crystal  symmetry  case  method  remark  result
TlCdInBr6  -  (11-20) film, about 10 Å thick, with I for the outermost Br  HISS+SOC  -  calculated energy band gap 3.57 eV
MnP-type NiGe  -  (0 0 1) face, film 11.5 angstroms in thickness  r2SCAN meta-GGA  -  work function φ 4.55 eV
LiVTiSe4  Cm  (010) surface, 6.9 Å film  PBEsol+DMFT  -  long-time d-shell moment in the paramagnet (maximum over sites) 2.289 Bohr magnetons; maximum instantaneous local moment of a d shell 2.657 Bohr magnetons
tetragonal Ba4SrZn5  P4/mmm  (1 1 0) face, film 5.6 angstroms in thickness  HSE06 hybrid DFT  -  calculated energy band gap 0.00 eV
monoclinic SrIrGe2  C2/c  Na_Sr defect, site fraction 1/8  MACE-MPA-0 (machine-learned potential)  -  substitution energy E_sub 1.60 eV
monoclinic NbSnSe4  C2/m  2D slab, 2L  rev-vdW-DF2  doubtful: the cells may differ in a second way, such as a distortion that only some of them made, so their differences needn't come from the stated change  cleavage energy 0.35 J m-2
monoclinic NaTaBr6  C2/m  2D slab, 2L  HISS+SOC  -  calculated minimum direct band gap 3.346 eV
monoclinic Mo2S3Te  P2/m  -  r2SCAN+D3(BJ)  -  hole conductivity effective mass (directional harmonic mean) 0.936 m_e
monoclinic VH4O2Cl2  C2/m  S_Cl defect, site fraction 1/10  DFT (PBEsol)  not the ground state  calculated largest eigenvalue gap in the neighborhood of the Fermi level 0.743 eV; calculated HOMO-LUMO energy gap ΔEHL 0.000 eV
orthorhombic CaLa2AgAu5  Amm2  -  r2SCAN meta-GGA  -  average bond length from Au to its 3 closest atoms 2.746 angstrom
Co2FeAl  Fm-3m  Ag substituting for Fe, 1 in 8  DFT (PBEsol)  -  substitution energy E_sub 1.85 eV
monoclinic In7GaTe2Se6  Pm  neutral V_Se defect (site 3 of 6), 32-atom simulation cell, with respect to the elemental phases  r2SCAN+D3(BJ)  -  defect formation enthalpy ΔHf 2.89 eV
wurtz-kesterite Li2ZnGeSe4  -  Br_Se defect (site 3 of 4), site fraction 1/16  r2SCAN meta-GGA  -  substitution energy E_sub 0.24 eV
Y3IrRhPtZn3  P3  neutral Rh interstitial, 27-atom cell  r2SCAN meta-GGA  -  greatest distance moved by any host atom 0.595 angstrom
monoclinic Bi2Sb4Se3Te6  Cm  2D slab, 1-layer  rVV10  -  cleavage energy 0.42 J m-2
cubic Ti8V3CrIr4  Pm-3m  -  DFT (PBEsol)  -  atomic volume 14.3 Å³/atom